vdW-DF gives a neutral gallium-on-iridium antisite (Ga(Ir)) (site 1 of 3) in La2Ir4CuGa3 (No. 115) (30-atom cell, chemical potentials of the pure elements) (remark: doubtful: it includes the strain energy of another functional's geometry) an E_f of 1.09 eV.